Computed values

Compound; Symmetry; System; Method; Remark; Result
Cl-covered Si(001)-2×1, strained by +3.0% in its plane; -; reaction SiCl2(g) + Cl* → SiCl3* (insertion in a surface bond) at a surface Si atom, 2.51 nm² cell; ωB97M-V//r²SCAN+rVV10; not checked against measurements; "adsorption energy before reaction (negative if bound) -0.30 eV; reaction energy (from the separated reactants to the product) -1.67 eV"
an isolated pair of neutral Be and Ba atoms; -; lowest electronic state found, relative to the separate atoms; scalar-relativistic r²SCAN; not checked against measurements; "interaction energy (0.125 Å apart) 10145.5 eV; interaction energy (0.15 Å apart) 7408.2 eV; interaction energy (0.2 Å apart) 4334.2 eV; interaction energy (0.25 Å apart) 2709.2 eV; interaction energy (0.3 Å apart) 1791.2 eV; interaction energy (0.35 Å apart) 1248.3 eV"
As dangling bond (backed by two Ga and one As) near the interface of Al2O3 on As-terminated GaAs(001); -; 1.2 Å into the GaAs from interface 1, the upper As-terminated (001) face of GaAs against Al2O3, total charge +1, reaction: As-H + H in a bond of the channel → bare As + H2; r²SCAN + harmonic transition-state theory; "one path at one site in one model; a route with other bond changes is lower; the bonds that change differ from those named; only H's modes are counted; no tunnelling; not checked against measurements"; "kinetic isotope effect on the forward rate, hydrogen over deuterium (at 125 °C) 2.4; kinetic isotope effect on the forward rate, hydrogen over deuterium (at 400 °C) 1.8; kinetic isotope effect on the reverse rate, hydrogen over deuterium (at 125 °C) 3.4; kinetic isotope effect on the reverse rate, hydrogen over deuterium (at 400 °C) 2.3"
reaction PtCl2(a) → PtCl(a) + Cl(a) on PtSi(011), Si termination, b < a < c axis convention; -; -; harmonic transition-state theory on rev-vdW-DF2; "this method missed its lab check on barriers; the surface itself rearranges"; "log10 of the forward rate constant in s⁻¹ (200 °C) 7.8; log10 of the forward rate constant in s⁻¹ (300 °C) 8.5; log10 of the forward rate constant in s⁻¹ (400 °C) 9.0; log10 of the backward rate constant in s⁻¹ (300 °C, per site at unit coverages) 3.1"
gaseous CHBr; -; name: bromomethylene; ωB97X-D3(BJ); a ground state's spin is unsure; zero-point energy 0.294 eV
unsupported (011) nanosheet comprising 7 cationic layers of m-Hf0.5Zr0.5O2 (P21/c); -; interleaved Hf and Zr atomic planes, adsorbate-free; r²SCAN+rVV10; "not checked against measurements; the k-mesh can miss a band edge"; "ionisation energy (face with the higher vacuum level) 6.43 eV; ionisation energy (face with the lower vacuum level) 6.03 eV; electron affinity (face with the higher vacuum level) 2.47 eV; electron affinity (face with the lower vacuum level) 2.07 eV; calculated band gap (counting any surface states) 3.95 eV"
Er-doped wurtzite GaN with Er on 8.33% of cation sites; -; no applied stress, one SQS realization with cell contents Ga44Er4N48; r²SCAN+rVV10; -; "volume per cation site 23.50 Å³; c/a ratio 1.614; mean internal parameter u 0.3791"
Al-doped HfO2/SiO2 on Si(001); -; "O atom (bonded to 2 Si at 1.60 to 1.66 Å with an angle of 165°; 1.3 Å into the amorphous SiO2 from the Si/SiO2 interface at the channel's lower face) in a stack"; HSE06; one small model of the interface; intrinsic-atomic-orbital (IAO) charge of O (ground state) -0.89 e
Lu4Rh7Ge6; Im-3m; crystal structure from r2SCAN; r2SCAN; -; mean Fermi velocity 3.75 ×10⁵ m/s
two-atom system of uncharged C and Cs in free space; -; lowest state found, classical two-body scattering using the repulsive portion of V(R), COM collision energy; scalar-relativistic CCSD(T); not checked against measurements; "momentum-transfer cross section (at 100 eV) 3.16 Å²; momentum-transfer cross section (at 300 eV) 1.76 Å²; momentum-transfer cross section (at 1000 eV) 0.815 Å²; momentum-transfer cross section (at 3000 eV) 0.351 Å²"
an O vacancy in amorphous InGaZnO4 (cooled at 270 K/ps); -; -; HISS; "a learned potential made the glass; not checked against measurements"; standard deviation over samples of the transition level (+2/0, between each charge's most stable site) 0.25 eV
process PHBr(g) + e⁻ → PH(g) + Br⁺(g) + 2e⁻; -; -; r²SCAN-D4//ωB97X-D3(BJ); not checked against measurements; thermochemical threshold energy at 0 K 14.64 eV
clean SrO-terminated (001) surface of tetragonal SrTiO3; -; "etch step *OH + *OH → *O + H2O(g) (H2O forming from OH and a neighbouring OH; once the site has reacted with 2 HBr), simulation cell with a 1.21 nm² cross-section parallel to the surface"; HSE06-D3(BJ)//r²SCAN+rVV10; "not checked against measurements; a higher saddle may lie on the way; the initial surface may have a lower form; the product is barely a minimum; the saddle covers only a later part of the step; the saddle covers only part of the step"; reverse barrier (from the adsorbed products) 0.02 eV
gas-phase reaction GeMe3(vinyl) → GeHMe3 + C2H2; -; -; PBE0-D3(BJ); not checked against measurements; "activation enthalpy at 298 K (one step) 345.1 kJ/mol; activation entropy at 298 K and 1 bar (one step) 2 J/(mol K)"
the gas-phase reaction CoCp(CO)2 + Si(OH)(NH2)3 → Co(OSi(NH2)3)(CO)2 + CpH; -; "second reactant: a molecular model of a silanol on nitride; surface modeled: silicon nitride"; PW6B95-D3(BJ)//ωB97X-D3(BJ); "not checked against measurements; the new group bends back onto the metal, which a surface may not allow; a ground state's spin is unsure"; reaction enthalpy at 298 K 78.8 kJ/mol
the aqueous cleavage of the Si-O bond of SiH-O at a corner of the cage Si4O6, whose other corners bear H (a cluster model of hydrogen silsesquioxane) by HF; -; 3 further explicit waters, etchant at 1 mol/L, associative path; r²SCAN-D4/SMD//B3LYP-D4; "this method missed its lab check; in ωB97M-V/SMD it lies below a neighboring minimum, so is no barrier from that side"; Gibbs energy of the second transition state relative to the separated reactants (Si-O breaks and 2 H transfers, 25 °C) 8.1 kJ/mol
HfF4 + HI → HfF3I + HF (gas-phase protonolysis); -; -; r²SCAN-D4//ωB97X-D3(BJ); the same calculation in ωB97M-V missed its lab check on transition metals' reaction enthalpies; reaction enthalpy at 298 K 41.5 kJ/mol
5-layer stack of WSe2 in AbA BcB CaC AbA BaB stacking; -; registry given bottom first, anions in caps; LDA; not checked against measurements; "valence band maximum relative to the vacuum above -5.109 eV; conduction band minimum relative to the vacuum above -4.175 eV"
periodic (001) heterostructure of rutile-structured TiO2 and SnO2; -; period of 3 + 3 cation planes, relaxed to zero stress, Amm2 symmetry, axes referred to ideal rutile with a ≤ b; PBEsol; "not checked against measurements; the cell is polar, so this may be a frozen ferroelectric's response; undoped rutile TiO2 comes out much too soft"; ionic polarization from formal charges 10.1 μC/cm²
bond scission of adsorbed AlHCl2 that gives AlHCl* and Cl* on iridium (111); -; -; harmonic transition-state theory on optB88-vdW//rev-vdW-DF2; "the same calculation in rev-vdW-DF2 missed its lab check on barriers; a bond is so stretched that an adsorbate may be little more than its pieces"; "log10 of the forward rate constant in s⁻¹ (200 °C) 9.0; log10 of the forward rate constant in s⁻¹ (300 °C) 9.7; log10 of the forward rate constant in s⁻¹ (400 °C) 10.1; log10 of the backward rate constant in s⁻¹ (300 °C, per site at unit coverages) 10.9"
B27-titanium monoboride; -; (101) single crystal, transport along [010], fully diffuse surface scattering (p = 0); r²SCAN + a Boltzmann size-effect model; "not checked against measurements; its bulk resistivity comes from a calculation that missed its lab check"; "thin-film resistivity at 295 K (5 nm thick) 13.4 μΩ cm; thin-film resistivity at 295 K (10 nm thick) 11.4 μΩ cm; thin-film resistivity at 295 K (20 nm thick) 10.4 μΩ cm"
Cu2O(100) with a bridging OH density of 5.6 nm⁻², as a model of the native oxide on Cu; -; "reaction Mo(MeCp)(CO)2(NO) → C8H6MoNO3* + H* (by C-H scission; Mo(MeCp)(CO)2(NO) = dicarbonyl(methylcyclopentadienyl)(nitrosyl)molybdenum), cell footprint 1.43 nm²"; HSE06-D3(BJ)//r²SCAN+rVV10; "r2SCAN+rVV10 missed its lab check on barriers; a lower path may exist"; "activation barrier (from the adsorbed state) 1.92 eV; transition-state energy (relative to the separated reactants) 0.89 eV"
an isolated pair of neutral C and Re atoms; -; lowest electronic state found, relative to the separate atoms; scalar-relativistic CCSD(T); "not checked against measurements; lacks spin-orbit coupling, which matters here"; "interaction energy (0.8 Å apart) 124.9 eV; interaction energy (0.9 Å apart) 71.16 eV; interaction energy (1 Å apart) 39.32 eV; interaction energy (1.1 Å apart) 20.33 eV; interaction energy (1.2 Å apart) 8.923 eV; interaction energy (1.3 Å apart) 2.067 eV"
gas-phase reaction InBr3(OMe2) → InBr3 + Me2O; -; -; CCSD(T)//PBE0-D3(BJ); -; bond dissociation enthalpy at 298 K 95.7 kJ/mol